Formula; Symmetry; Theory; Mixing enthalpy with respect to F4̄3m HfRuCoAl and F4̄3m ZrRuCoAl [meV/atom]
HfZr₂Ru₃Co₃Al₃; Imm2; r2SCAN+rVV10; 0.341